First-principles data

With rev-vdW-DF2 on r²SCAN+rVV10 geometries, we obtain for the reaction Si-CH3 + HCl → Si-Cl + CH4 of one molecule with one Si-CH3 bond in p-OSG (SiCOH) with 2 CH3 per 3 Si (cell composition Si27C18O45H54) (scission of a representative 1.83 Å bond, with 3 O and 1 C around the attacked silicon and 3 H and 1 Si around the leaving carbon, whose other bonds lie 110°, 110° and 112° from it) (remark: not checked against measurements; the glass is a bond-switching model) an energy of the molecular precursor state relative to the gas-phase molecule plus the empty glass of -0.36 eV.
With r²SCAN+rVV10, we obtain for the reaction Si-CH3 + HCl → Si-Cl + CH4 of one molecule with one Si-CH3 bond in a-SiCN:H with 39 at.% H (modeled as Si36N22C28H54) (attack at the Si of one SiN1C3 unit, 1.87 Å bond picked for low saddle-point energy, leaving C attached to 3 H and 1 Si at 111°, 111° and 112° to this bond) (remark: not checked against measurements; the glass is a bond-switching model) an energy of the molecular precursor state relative to the gas-phase molecule plus the empty glass of -0.28 eV.
Calculations on the reaction Si-O + HF → Si-F + H-O of one molecule with one Si-O bond in OSG network (SiCOH) of composition Si32C16O48H32 whose bridging units are 25% CH2 (one bond selected for low E_product, r = 1.62 Å, θ(Si–O–Si) = 162°, nearest neighbors of attacked Si: 4 O, of leaving O: 2 Si) with PBE0-D3(BJ) on r²SCAN+rVV10 geometries (remark: not checked against measurements; the glass is a bond-switching model) yield an energy of the molecular precursor state relative to the gas-phase molecule plus the empty glass of -0.27 eV.
Calculations on the reaction Si-O + H2 → Si-H + H-O of one molecule with one Si-O bond in fluorosilicate glass (SiOF) with 7% F (modelled as Si36F8O68) (at one 1.62 Å bond picked for a low transition state, with the attacked Si bonded to 1 F and 3 O, and the leaving O to 2 Si at an angle of 135° to the bond) with PBE0-D3(BJ) on r²SCAN+rVV10 geometries (remark: not checked against measurements; the glass is a bond-switching model) yield an energy of the molecular precursor state relative to the gas-phase molecule plus the empty glass of -0.13 eV.
With r²SCAN on r²SCAN+rVV10 geometries, we obtain for the reaction Si-CH3 + NH3 → Si-NH2 + CH4 of one molecule with one Si-CH3 bond in organosilicate glass (SiCOH) with CH3/Si = 1/3 (Si30C10O55H30 model) (attack at the Si of one SiO3C1 unit, 1.83 Å bond picked for low saddle-point energy, leaving C attached to 3 H and 1 Si at 110°, 111° and 112° to this bond) (remark: not checked against measurements; the glass is a bond-switching model) an energy of the molecular precursor state relative to the gas-phase molecule plus the empty glass of 0.29 eV.
Calculations on the reaction Si-Si + H2 → Si-H + H-Si of one molecule with one Si-Si bond in a-Si:H (10% H, H12Si108 cell) (at one 2.43 Å bond picked for a low product, with the attacked Si bonded to 4 Si, and the leaving Si to 4 Si at angles of 62°, 91° and 119° to the bond) with PBE0-D3(BJ) on r²SCAN+rVV10 geometries (remark: not checked against measurements; a learned potential made the glass; some cells of the glass have a lower form) yield an energy of the molecular precursor state relative to the gas-phase molecule plus the empty glass of 0.09 eV.
With r²SCAN on r²SCAN+rVV10 geometries, we obtain for the reaction Si-H + H2O → Si-OH + H2 of one molecule with one Si-H bond in Si52N56H16 supercell representing Si-rich amorphous SiN:H with 13 at% H (one typical 1.48 Å Si–H bond, bonded neighbours: 1 H and 3 N for the target Si, 1 Si for the outgoing H) (remark: not checked against measurements; the glass is a bond-switching model) an energy of the molecular precursor state relative to the gas-phase molecule plus the empty glass of -0.34 eV.
With r²SCAN+rVV10, we obtain for the reaction B-N + NH3 → B-NH2 + H-N of one molecule with one B-N bond in a-SiBCN containing 8 at.% H (Si28B24N54C8H10 cell) (one B–N bond (1.48 Å) chosen for a low-lying TS, with 2 N and 1 C around the attacked B, and 2 B and 1 Si around the leaving N, whose other bonds lie at 102° and 112° to it) (remark: not checked against measurements; the glass is a bond-switching model; this glass's gap and easiest reactions may be those of defects) an energy of the molecular precursor state relative to the gas-phase molecule plus the empty glass of -0.50 eV.
Calculations on the reaction La-O + NH3 → La-NH2 + H-O of one molecule with one La-O bond in vitreous LaAlO3 (one typical site: 2.33 Å bond, attacked La with 7 O neighbors, leaving O with 1 Al and 2 La neighbors, angles to the bond 98° and 131°) with r²SCAN on r²SCAN+rVV10 geometries (remark: not checked against measurements; a learned potential made the glass; other bonds change too; the search is unsure in glasses with a metal) yield an energy of the molecular precursor state relative to the gas-phase molecule plus the empty glass of 1.78 eV.
Calculations on the reaction Zr-O + H2O → Zr-OH + H-O of one molecule with one Zr-O bond in vitreous ZrSiO4 (for cleavage of one 2.07 Å bond selected for a low transition-state energy, where the attacked Zr has 5 O neighbors and the departing O has 3 Zr neighbors, with angles of 99° and 155° to the bond at that O) with r²SCAN on r²SCAN+rVV10 geometries (remark: not checked against measurements; a learned potential made the glass; other bonds change too; the search is unsure in glasses with a metal) yield an energy of the molecular precursor state relative to the gas-phase molecule plus the empty glass of -1.15 eV.
With PBE0-D3(BJ) on r²SCAN+rVV10 geometries, we obtain for the reaction Ge-O + H2 → Ge-H + H-O of one molecule with one Ge-O bond in vitreous GeO2 (at a typical Ge–O–Ge linkage of 126°, breaking bond 1.76 Å, target Ge bonded to 4 O, leaving O to 2 Ge) (remark: not checked against measurements; a learned potential made the glass) an energy of the molecular precursor state relative to the gas-phase molecule plus the empty glass of -0.09 eV.
With PBE0-D3(BJ) on r²SCAN+rVV10 geometries, we obtain for the reaction Hf-O + CH3OH → Hf-OCH3 + H-O of one molecule with one Hf-O bond in vitreous HfO2 (at a typical 2.2 Å bond making Hf–O–Hf angles of 103° and 144°, target Hf bonded to 8 O, leaving O to 3 Hf) (remark: not checked against measurements; a learned potential made the glass; other bonds change too; the search is unsure in glasses with a metal) an energy of the molecular precursor state relative to the gas-phase molecule plus the empty glass of 2.14 eV.
Calculations on the reaction Si-O + HBr → Si-Br + H-O of one molecule with one Si-O bond in vitreous Si2N2O (one site selected for a low-lying transition state and product, d(Si–O) = 1.63 Å, ∠Si–O–Si = 120°, attacked Si with 3 O and 1 N neighbors, leaving O with 2 Si) with rev-vdW-DF2 on r²SCAN+rVV10 geometries (remark: not checked against measurements; a learned potential made the glass) yield an energy of the molecular precursor state relative to the gas-phase molecule plus the empty glass of 0.30 eV.
Calculations on the reaction Si-H + H2 → Si-H + H2 of one molecule with one Si-H bond in amorphous SiN:H containing 20 at.% hydrogen (modeled as Si44N62H26) (one typical 1.45 Å Si–H bond, bonded neighbours: 1 H and 3 N for the target Si, 1 Si for the outgoing H) with PBE0-D3(BJ) on r²SCAN+rVV10 geometries (remark: not checked against measurements; the glass is a bond-switching model) yield an energy of the molecular precursor state relative to the gas-phase molecule plus the empty glass of 0.43 eV.
Calculations on the reaction Ti-O + H2O → Ti-OH + H-O of one molecule with one Ti-O bond in amorphous SrTiO3 (at one 1.8 Å bond picked for a low transition state, with the attacked Ti bonded to 5 O, and the leaving O to 1 Ti and 3 Sr at angles of 100°, 100° and 106° to the bond) with PBE0-D3(BJ) on r²SCAN+rVV10 geometries (remark: not checked against measurements; a learned potential made the glass; other bonds change too; the search is unsure in glasses with a metal) yield an energy of the molecular precursor state relative to the gas-phase molecule plus the empty glass of -0.91 eV.
Calculations on the reaction P=O + NH3 → P(NH2)-OH of one molecule with one P=O bond in phosphosilicate glass with one P to eight Si (modelled as Si32P4O74) (at one 1.45 Å bond picked for a low transition state, with the attacked P bonded to 4 O, and the double bond's O to 1 P) with r²SCAN+rVV10 (remark: not checked against measurements; the glass is a bond-switching model; other bonds change too) yield an energy of the molecular precursor state relative to the gas-phase molecule plus the empty glass of -0.52 eV.
With r²SCAN+rVV10, we obtain for the reaction Mg-O + H2O → Mg-OH + H-O of one molecule with one Mg-O bond in vitreous MgAl2O4 (at a representative 2.08 Å Mg–O bond, with the attacked Mg coordinated by 5 O, and the leaving O by 1 Al and 3 Mg at 89°, 109° and 128° to that bond) (remark: not checked against measurements; a learned potential made the glass; other bonds change too; the search is unsure in glasses with a metal) an energy of the molecular precursor state relative to the gas-phase molecule plus the empty glass of 0.36 eV.
Calculations on the reaction Si-O + H2O → Si-OH + H-O of one molecule with one Si-O bond in vitreous Si4O5N2 (scission of one 1.65 Å bond chosen for its low-lying transition state, with 2 O and 2 N around the attacked silicon and 2 Si subtending 91° at the leaving oxygen) with rev-vdW-DF2 on r²SCAN+rVV10 geometries (remark: not checked against measurements; a learned potential made the glass) yield an energy of the molecular precursor state relative to the gas-phase molecule plus the empty glass of -0.05 eV.
With PBE0-D3(BJ) on r²SCAN+rVV10 geometries, we obtain for the reaction Ge-S + H2O → Ge-OH + H-S of one molecule with one Ge-S bond in vitreous GeS2 (at a typical Ge–S–Ge linkage of 82°, breaking bond 2.26 Å, target Ge bonded to 4 S, leaving S to 2 Ge) (remark: not checked against measurements; a learned potential made the glass) an energy of the molecular precursor state relative to the gas-phase molecule plus the empty glass of 0.00 eV.
With PBE0-D3(BJ) on r²SCAN+rVV10 geometries, we obtain for the reaction Hf-O + H2O → Hf-OH + H-O of one molecule with one Hf-O bond in vitreous Hf2Si2O5N2 (one representative bond, d(Hf–O) = 2.11 Å, attacked Hf bound to 4 O + 2 N, leaving O to 1 Si + 2 Hf, angles to the bond at O = 97°, 100°) (remark: not checked against measurements; a learned potential made the glass; other bonds change too; the search is unsure in glasses with a metal) an energy of the molecular precursor state relative to the gas-phase molecule plus the empty glass of -0.63 eV.
Calculations on the reaction Si-N + HF → Si-F + H-N of one molecule with one Si-N bond in a-SiOCN containing 11 at.% H (Si40O40N18C10H14 cell) (for one 1.75 Å bond chosen to give a low-energy product, with 2 O plus 2 N around the Si under attack and 3 Si around the leaving N, at 125° and 126° to the bond) with r²SCAN on r²SCAN+rVV10 geometries (remark: not checked against measurements; the glass is a bond-switching model) yield an energy of the molecular precursor state relative to the gas-phase molecule plus the empty glass of -0.34 eV.
Calculations on the reaction Si-CH3 + HF → Si-F + CH4 of one molecule with one Si-CH3 bond in a-SiC:H (42 at.% H, Si40C44H60) (for one typical 1.88 Å bond joining the target Si (neighbors: 1 H, 3 C) to the leaving C (neighbors: 3 H, 1 Si, angles to this bond 109°, 111° and 115°)) with r²SCAN on r²SCAN+rVV10 geometries (remark: not checked against measurements; the glass is a bond-switching model) yield an energy of the molecular precursor state relative to the gas-phase molecule plus the empty glass of 0.28 eV.
With PBE0-D3(BJ) on r²SCAN+rVV10 geometries, we obtain for the reaction Si-Si + NH3 → Si-NH2 + H-Si of one molecule with one Si-Si bond in Si44O66 model of amorphous SiOₓ with x = 1.5 (local geometry of one site picked for a low-lying saddle point: 2.42 Å bond from the attacked Si (bound to 2 O, 2 Si) to the leaving Si (bound to 2 O, 2 Si, angles to the bond 101°, 105° and 125°)) (remark: not checked against measurements; the glass is a bond-switching model; other bonds change too) an energy of the molecular precursor state relative to the gas-phase molecule plus the empty glass of -0.23 eV.
Calculations on the reaction B-O + NH3 → B-NH2 + H-O of one molecule with one B-O bond in borosilicate glass (Si30B8O72 model, Si:B = 15:4) (attack on B in one BO3 unit, breaking a representative 1.36 Å bond to the O that bridges 1 B and 1 Si at 125°) with rev-vdW-DF2 on r²SCAN+rVV10 geometries (remark: not checked against measurements; the glass is a bond-switching model) yield an energy of the molecular precursor state relative to the gas-phase molecule plus the empty glass of -0.84 eV.
With PBE0-D3(BJ) on r²SCAN+rVV10 geometries, we obtain for the reaction Si-N + H2 → Si-H + H-N of one molecule with one Si-N bond in vitreous Si3N4 (at a typical 1.75 Å bond making Si–N–Si angles of 113° and 123°, target Si bonded to 4 N, leaving N to 3 Si) (remark: not checked against measurements; a learned potential made the glass) an energy of the molecular precursor state relative to the gas-phase molecule plus the empty glass of 0.79 eV.
Calculations on the reaction Al-O + NH3 → Al-NH2 + H-O of one molecule with one Al-O bond in vitreous Al2O3 (at a typical 1.82 Å bond making Al–O–Al angles of 118° and 132°, target Al bonded to 5 O, leaving O to 3 Al) with PBE0-D3(BJ) on r²SCAN+rVV10 geometries (remark: not checked against measurements; a learned potential made the glass; other bonds change too; the search is unsure in glasses with a metal) yield an energy of the molecular precursor state relative to the gas-phase molecule plus the empty glass of 1.54 eV.
With rev-vdW-DF2 on r²SCAN+rVV10 geometries, we obtain for the reaction Si-O + H2O → Si-OH + H-O of one molecule with one Si-O bond in low-density non-crystalline SiO2 (one site selected for a low-lying transition state and product, d(Si–O) = 1.63 Å, ∠Si–O–Si = 160°, attacked Si with 4 O neighbors, leaving O with 2 Si) (remark: not checked against measurements; the glass is a bond-switching model) an energy of the molecular precursor state relative to the gas-phase molecule plus the empty glass of -0.50 eV.
With r²SCAN on r²SCAN+rVV10 geometries, we obtain for the reaction Si-O + HBr → Si-Br + H-O of one molecule with one Si-O bond in organosilica glass (SiCOH) with equimolar CH3 and Si (model composition Si22C22O33H66) (single typical site: bond length 1.63 Å, Si under attack with 3 O and 1 C neighbors, departing O with 2 Si neighbors and a bond angle of 148°) (remark: not checked against measurements; the glass is a bond-switching model) an energy of the molecular precursor state relative to the gas-phase molecule plus the empty glass of 0.05 eV.
With r²SCAN+rVV10, we obtain for the reaction B-O + H2O → B-OH + H-O of one molecule with one B-O bond in borophosphosilicate glass (BPSG) with 3 B and 2 P atoms per 14 Si atoms (Si28B6P4O75 cell) (attack on B in one BO3 unit, breaking a representative 1.35 Å bond to the O that bridges 1 B and 1 Si at 142°) (remark: not checked against measurements; the glass is a bond-switching model) an energy of the molecular precursor state relative to the gas-phase molecule plus the empty glass of -0.58 eV.
Calculations on the reaction Si-O + H2O → Si-OH + H-O of one molecule with one Si-O bond in vitreous CaMgSi2O6 (breaking one 1.7 Å bond, chosen for its low saddle-point energy, between an attacked Si with 5 O ligands and a leaving O linking 2 Si at an angle of 126°) with r²SCAN+rVV10 (remark: not checked against measurements; a learned potential made the glass; other bonds change too; the search is unsure in glasses with a metal) yield an energy of the molecular precursor state relative to the gas-phase molecule plus the empty glass of -0.67 eV.
Calculations on the reaction Si-N + NH3 → Si-NH2 + H-N of one molecule with one Si-N bond in hydrogenated amorphous silicon carbonitride (SiCN:H) with 21% H (modelled as Si46N32C26H28) (at one 1.79 Å bond picked for a low transition state and for a low product, with the attacked Si bonded to 1 H and 3 N, and the leaving N to 3 Si at angles of 89° and 120° to the bond) with r²SCAN on r²SCAN+rVV10 geometries (remark: not checked against measurements; the glass is a bond-switching model; this glass's gap and easiest reactions may be those of defects) yield an energy of the molecular precursor state relative to the gas-phase molecule plus the empty glass of 0.46 eV.
Calculations on the reaction Na-O + H2O → Na-OH + H-O of one molecule with one Na-O bond in vitreous Na2Si2O5 (at a representative 2.23 Å Na–O bond, with the attacked Na coordinated by 5 O, and the leaving O by 1 Si and 3 Na at 97°, 97° and 134° to that bond) with rev-vdW-DF2 on r²SCAN+rVV10 geometries (remark: not checked against measurements; a learned potential made the glass; other bonds change too; the search is unsure in glasses with a metal) yield an energy of the molecular precursor state relative to the gas-phase molecule plus the empty glass of -0.82 eV.